Simulation summary

Ga2 Sc13 (space group P1̄) by r²SCAN → density of electronic states at εF 0.98 per eV per atom
Eu1 O2 S2 Sr1 Zn2 (space group P3m1) by r²SCAN → density of electronic states at εF 0.13 per eV per atom
B2 Co5 Si1 Zn2 (space group P4/mbm) by r²SCAN → density of electronic states at εF 0.23 per eV per atom
Ca2Pd3GeSi4 (space group P-4m2) by r²SCAN → density of electronic states at εF 0.30 per eV per atom
Bi1 Ti3 (space group Cmcm) by r²SCAN → density of electronic states at εF 0.68 per eV per atom
Ge2 Rh1 Ti6 (space group P6̄2m) by r²SCAN → density of electronic states at εF 0.58 per eV per atom
Ca2 Ge1 Rh3 (space group R3̄m) by r²SCAN → density of electronic states at εF 0.48 per eV per atom
Au2 Zr1 (space group I4/mmm) by r²SCAN → density of electronic states at εF 0.34 per eV per atom